Computed values

Mg3NiO4 [R-3m] / r2SCAN / ρ_calc 4.40 g/cm^3 / energy relative to the most stable decomposition products 19 meV/atom / E_coh 5.16 eV per atom